Calculated properties

Ti6IrAu in Pm-3 was studied in r²SCAN, where its total magnetic moment per atom equals 0.12 μ_B/atom.
Nb2Sn in I4/mmm was studied in r²SCAN, where its elastic stiffness constant C11 equals 244 GPa, its elastic stiffness constant C12 equals 123 GPa, its elastic stiffness constant C13 equals 109 GPa, its elastic stiffness constant C33 equals 291 GPa, its elastic stiffness constant C44 equals 89.6 GPa and its elastic stiffness constant C66 equals 105 GPa.